gas-phase dissociative electron attachment e⁻ + Sn(OEt) → Sn + OEt⁻ by PBE0-D3(BJ)//ωB97X-D3(BJ) (remark: not checked against measurements; an atom's spin-orbit lowering may be too small) -> thermochemical threshold E_th(0 K) 1.53 eV
an isolated pair of neutral Ru and Hg atoms, lowest electronic state found, classical scattering by the repulsive part of the potential, by centre-of-mass energy by scalar-relativistic CCSD(T) (remark: not checked against measurements) -> σ_m at 100 eV 5.52 Å²
Rh, Rh-vacancy-assisted migration of Rh-site In, path: the lowest for long-range travel by RPBE -> migration energy barrier 1.84 eV
clean Ga-adatom GaN(0001)-(2×2) surface, reaction GaCl3(g) → GaCl2* + Cl* (dissociative adsorption; GaCl2 goes to the Ga adatom and Cl to the Ga rest atom) at an adatom and the nearest rest atom (bare Ga and bare Ga), periodic surface cell, 1.05 nm² by rev-vdW-DF2//r2SCAN+rVV10 (remark: r2SCAN+rVV10 missed its lab check on barriers; the saddle may be that of another motion) -> activation barrier relative to the adsorbed state 0.43 eV, transition-state energy relative to the separated reactants -2.49 eV, barrier for the reverse reaction 0.92 eV
gas-phase dissociative electron attachment e⁻ + Ru(dmbd)(CO) → Ru(CO)⁻ + dmbd, dmbd: 2,3-dimethylbutadiene by B2GP-PLYP-D3(BJ)//ωB97X-D3(BJ) (remark: not checked against measurements; spin-contaminated) -> thermochemical threshold E_th(0 K) 1.90 eV
ferroelectric LiTaO3 (space group R3c), Mo on Li's site by DD-RSH-CAM -> shortest Mo–O separation, defect charge +2 2.10 Å, Δr(Mo) from the lattice site, q = +2 0.20 Å, shortest Mo–O separation, defect charge +1 2.11 Å, Δr(Mo) from the lattice site, q = +1 0.39 Å, shortest Mo–O separation, defect charge -1 2.15 Å, Δr(Mo) from the lattice site, q = -1 0.49 Å
isolated Cu adatom on one Mo layer pseudomorphic with Ru(0001) by r2SCAN+rVV10 (remark: the added element's arrangement is assumed) -> shortest distance to an Mo atom at the transition state of the lowest-barrier hop 2.51 Å, vertical distance above the clean surface's outermost atom at the saddle of the minimum-barrier hop 2.04 Å, Bader partial charge at the lowest-barrier hop's transition state -0.18 e, Hirshfeld spin moment (absolute value) of the diffusing adatom at the top of the lowest hopping barrier 0.00 μ_B
gaseous MoCpCl, name: chloro(cyclopentadienyl)molybdenum by ωB97M-V//ωB97X-D3(BJ) (remark: not checked against measurements) -> vertical IE 6.81 eV, adiabatic IE 6.64 eV, electron affinity (vertical) 0.85 eV, adiabatic electron affinity E_ea 0.92 eV, anion vertical detachment energy 0.90 eV